{"formula": "MnCrO3", "sg": "Ibca", "xc": "r²SCAN", "formation enthalpy [eV atom⁻¹]": -2.20}
{"formula": "Ga2Li5", "sg": "R-3m", "xc": "PBE", "formation enthalpy [eV atom⁻¹]": -0.27}